La₁₂Cu₁₁CoO₃₆ in P1̄, #2 by hybrid DFT (HSE06) => mean atomic volume 11 Å³ per atom
Cu₂HgSiSe₃S in Cm, #8 by r2SCAN+rVV10 => mean atomic volume 21 Å³ per atom
Sc₅Ta₂N₈ in Cmcm, #63 by DFT (r2SCAN) => mean atomic volume 11 Å³ per atom
Na₂ZnSnO₄ in Pc, #7 by DFT (r2SCAN) => mean atomic volume 15 Å³ per atom
K₃Hf₄Ti₈N₁₆ in R3m, #160 by DFT (r2SCAN) => mean atomic volume 12 Å³ per atom
Ag₂TiS₃ in P31m, #157 by r2SCAN+rVV10 => mean atomic volume 20 Å³ per atom
Li₂PbTeO₆ in C2, #5 by r2SCAN+rVV10 => mean atomic volume 12 Å³ per atom
Lu₂Hf₃Si₄ in Pnma, #62 by DFT (r2SCAN) => mean atomic volume 19 Å³ per atom
Ge₁₂Si₁₂O₄₇Se in P1, #1 by DFT (r2SCAN) => mean atomic volume 13 Å³ per atom
Zr₆PtCd in F4₁32, #210 by DFT (r2SCAN) => mean atomic volume 21 Å³ per atom
KBaPdTaO₆ in P6₃mc, #186 by r2SCAN+rVV10 => mean atomic volume 13 Å³ per atom
HgCdZn₂Ti₉N₈ in P3m1, #156 by DFT (r2SCAN) => mean atomic volume 11 Å³ per atom